ordered Si$_{1.5}$Ge$_{0.5}$C (Cm), +0.75% biaxial strain in the (001) plane by DFT-PBEsol -> density of electronic states g(E) within roughly 0.4 eV on either side of the Fermi level 0.150 states/eV per atom, E$_{strained}$ − E$_{unstrained}$ 0.737 meV atom⁻¹, mean in-plane stress σ$_∥$ (positive = tensile) 1.586 GPa
Nb2CN (C2/m) by DFT-PBE (remark: doubtful) -> density of electronic states g(E) within roughly 0.4 eV on either side of the Fermi level 0.433 states/eV per atom
ordered Hf$_{0.5}$Zr$_{1.5}$MoN$_3$ (P$\bar{3}$m1), +0.5% biaxial strain in the (11-20) plane by DFT-PBEsol -> density of electronic states g(E) within roughly 0.4 eV on either side of the Fermi level 0.419 states/eV per atom, E$_{strained}$ − E$_{unstrained}$ 0.975 meV atom⁻¹, mean in-plane stress σ$_∥$ (positive = tensile) 2.932 GPa
Be$_{12}$Pt (I4/mmm), +0.75% uniaxial strain along [001] by DFT-PBEsol -> density of electronic states g(E) within roughly 0.4 eV on either side of the Fermi level 0.151 states/eV per atom